First-principles data

bare monoclinic HfO2(001), F atom (bonded to W; one of 2 alike) of intact adsorbed WF6, coverage 0.95 per nm² | r2SCAN ΔSCF on r2SCAN+rVV10 geometries (remark: not checked against measurements; the surface is metastable, as it has a lower form; at best metastable, as a reacted form is lower; a bond of the surface opens) | initial-state part of the F 1s shift (relative to F bonded to W in gaseous WF6): -0.05 eV
unfunctionalized (10-10) face of ZnO in the wurtzite structure, F atom (in F5W; bonded to W; F-W 1.83 Å; one of 3 alike) of the adsorbed product of the step WF6 → WF5* + F*, coverage 0.75 per nm² | r2SCAN ΔSCF on r2SCAN+rVV10 geometries (remark: not checked against measurements; the product may have lower forms) | initial-state part of the F 1s shift (relative to F bonded to W in gaseous WF6): -0.71 eV
bare Cu(111) slab, F atom (bonded to Ta; F-Ta 1.84 Å) of intact adsorbed TaF5, coverage 1.14 per nm² | r2SCAN ΔSCF on r2SCAN+rVV10 geometries (remark: not checked against measurements) | initial-state part of the F 1s shift (relative to F bonded to Ta in gaseous TaF5, a mean over 5 such atoms, after adding the adsorbate-free surface's work function): -0.15 eV
hydroxylated α-Al2O3(0001), with 15.3 bridging OH per nm², F atom (in a molecule with no bond to the surface; bonded to Cl) of intact adsorbed ClF3, coverage 0.73 per nm² | r2SCAN ΔSCF on r2SCAN+rVV10 geometries (remark: not checked against measurements) | initial-state part of the F 1s shift (relative to F bonded to Cl in gaseous ClF3, 1.61 Å from its heavy neighbour): -2.59 eV
pristine InP(110), F atom (in F3S, which has no bond to the surface; bonded to S; F-S 1.58 Å; one of 2 alike) of reacted SF6 (split into F3S (with no bond to the surface), 2 × F (on In) and F (on P)), coverage 0.68 per nm² | r2SCAN ΔSCF on r2SCAN+rVV10 geometries (remark: not checked against measurements; other products may be lower) | initial-state part of the F 1s shift (relative to F bonded to S in gaseous SF6): 0.25 eV
bare Pd(111), F atom (in F5W; bonded to W; F-W 1.87 Å) of the adsorbed product of the step WF6 → WF5* + F*, coverage 0.95 per nm² | r2SCAN ΔSCF on r2SCAN+rVV10 geometries (remark: not checked against measurements; the product may have lower forms) | initial-state part of the F 1s shift (relative to F bonded to W in gaseous WF6, after adding the adsorbate-free surface's work function): -2.21 eV